Computed values

Compound, System, Method, Remark, Result
"thermal ALD of MoSi2 on Mo/Si-terminated tetragonal MoSi2(110) from MoF6, then SiH3N(CH3)2", "doses: 10 Pa for 2 s then 100 Pa for 10 s, with 5 s purges", a mean-field microkinetic model on r2SCAN+rVV10//rev-vdW-DF2 (worse than guessing on published processes), "this model missed its lab check; some by-products' volatility is assumed; saturation is unsure, as dense layers rebuild the surface; no growth of MoSi2, with solid C favoured; that may be false, as this functional puts deposition too far uphill; the amount may depend on the film's assumed reach", net Mo growth per cycle (100 °C) 0.00 atoms/nm²; net Si growth per cycle (100 °C) 0.00 atoms/nm²
"thermal ALD of Mo5Si3 on Si-terminated Mo5Si3(110) using MoO2Cl2, SiH4 and H2 in sequence", "doses: 10 Pa for 2 s then 100 Pa for 10 s then 100 Pa for 10 s, with 5 s purges", a mean-field microkinetic model on RPBE//rev-vdW-DF2 (worse than guessing on published processes), "this model missed its lab check; some by-products' volatility is assumed; saturation is unsure, as dense layers rebuild the surface; no growth of Mo5Si3, with solid SiO2 favoured; that may be false, as this functional puts deposition too far uphill; not yet steady", net Mo growth per cycle (100 °C) 0.00 atoms/nm²; net Si growth per cycle (100 °C) 0.00 atoms/nm²
MoOCl4/(CH3)3CNH2 thermal ALD of Mo2N on Mo/N-terminated β-Mo2N(001), "doses: 10 Pa for 2 s then 100 Pa for 10 s, with 5 s purges", a mean-field microkinetic model on optB88-vdW//rev-vdW-DF2 (worse than guessing on published processes), "this model missed its lab check; the model lacks some of a nitride's states, so a lack of growth may be false; no growth of Mo2N, with solid MoCl2 favoured; that may be false, as this functional puts deposition too far uphill", net Mo growth per cycle (400 °C) -0.084 atoms/nm²; net N growth per cycle (400 °C) 0.00 atoms/nm²
"Mo-on-Mo(111) thermal ALD (precursor: Mo(C3H5)(C5H5)(CO)2, first co-reactant: O3, second co-reactant: H2)", "doses: 10 Pa for 2 s then 100 Pa for 10 s then 100 Pa for 10 s, with 5 s purges", a mean-field microkinetic model on optB88-vdW//rev-vdW-DF2 (worse than guessing on published processes), "this model missed its lab check; the precursor already loosens a ligand as it lands; the model has no sink for the precursor's carbon, so any that stays limits growth; saturation is unsure, as dense layers rebuild the surface; self-limited growth, with solid MoO2 favoured", net Mo growth per cycle (300 °C) 3.6 atoms/nm²